Computed values

Within PET-MAD-S 1.6+D3(BJ) (machine-learned potential), orthorhombic CH$_{4}$N$_{2}$Se in Pmc2$_{1}$ (at 3 gigapascals) is found to have a volume of 9.5 Å³/atom.

MgZn2SSe2 in P3m1 was studied in GW (G₀W₀@HSE06), where its computed smallest direct gap equals 1.815 eV.

tetragonal Rh$_{4}$Ir$_{2}$In$_{2}$BC in I4/mmm was studied in vdW-DF-C09 (remark: doubtful: it includes the strain energy of another functional's geometry), where its formation energy equals -0.16 eV/atom.

Li3Ag2Cu in Amm2 (-1% biaxial strain in the (001) plane) was studied in HSE, where its computed band gap equals 0.00 eV.